Calculated properties

PBEsol predicts that Ta3Mn3C in Fd-3m has a mean atomic volume of 12.8 Å³/atom. r2SCAN gives SrSnC in Immm a mean atomic volume of 25.1 Å³/atom. r2SCAN gives Gd2MoO5 in P42/m a mean atomic volume of 13.8 Å³/atom. r2SCAN+rVV10 predicts that MnTiTe2 in Pmna has a mean atomic volume of 25.5 Å³/atom. r2SCAN+U+rVV10 predicts that NiSc2SbO6 in P63/m has a mean atomic volume of 11.8 Å³/atom. r2SCAN gives ScTh3P2O3N in P21/m a mean atomic volume of 17.9 Å³/atom. r2SCANh predicts that Cu3BeO4 in P42/mmc has a mean atomic volume of 9.6 Å³/atom. r2SCAN+U gives LaMnF6 in P21/c a mean atomic volume of 13.5 Å³/atom.